At the r2SCAN+rVV10 level, a surface Ge atom (bonded to 2 Ge, and to O of the adsorbate; 0.8 Å below the adsorbate-free surface's top heavy atom) beside adsorbed atomic O on clean Ge(100)-p(2×2) with buckled dimers (surface concentration Γ = 0.78 nm⁻²) (remark: a bond of the surface opens) shows a shortest bond length Ge-Ge of 2.43 Å, a longest bond length Ge-Ge of 2.44 Å and a bond length Ge-O (to the adsorbate) of 1.74 Å.